Calculations on Ca2InNbO6 (P21/c) with r²SCAN yield a static k value of 27. Experiment gives Ca(In0.5Nb0.5)O3 (alloy, perovskite) a static permittivity of 30 (ceramic, microwave frequency).